First-principles data

BaCa(BO<sub>3</sub>)F (space group Cm, monoclinic) was studied in DFT (r2SCAN), where its modulus of elasticity in shear equals 24.3 GPa, its elastic modulus (E) equals 66.0 GPa, its Poisson coefficient equals 0.36, its ρ equals 4.13 g/cc, its bulk modulus B equals 77.8 GPa and its A<sub>U</sub> equals 3.1.